First-principles data

[PBE0] BeHg₄Se₅ (#82), +1% (001) biaxial strain: calculated minimum direct band gap = 1.149 eV
[MACE-MPA-0 (machine-learned potential)] Cl₂HgO₂SnSr (#8): bulk elastic modulus = 33 GPa
[r²SCAN] HfThCl8 (I-4m2): formation energy per atom = -2.23 eV per atom
[GGA-PBEsol] Ni₅PtSn₂ (#139): elastic tensor component C44 = 109.6 GPa, ν_VRH = 0.305, aggregate compressional wave velocity VP = 5.234 km/s, transverse elastic wave velocity in the polycrystal = 2.770 km/s, θD from the mean sound velocity = 390.6 K
[HSE] Nb5Ir (P2/m): atomic volume = 17.0 A^3/atom
[DD-RSH-CAM] GdOF (gadolinium oxyfluoride) (#129): calculated energy gap = 4.99 eV
[HISS] Ti3Co2Ir3 (P-62m), -1.2% uniaxial strain along [0001]: calculated energy gap = 0.00 eV
[PET-OMat-S (machine-learned potential)] Rh7Ga (Fm-3m): lowest optical-branch frequency at the BZ center (negative for an imaginary mode) = 107.8 cm⁻¹